{"compound": "rhombohedral Li2NbBiO6", "space_group": "R-3, No. 148", "system": "uniaxial [0001] strain of +1.5%", "method": "PBEsol", "mean strain normal to the load axis [%]": -0.477}
{"compound": "trigonal InAl2N3", "space_group": "P3m1, No. 156", "system": "uniaxial [1-100] strain of -1%", "method": "PBEsol", "mean strain normal to the load axis [%]": 0.271}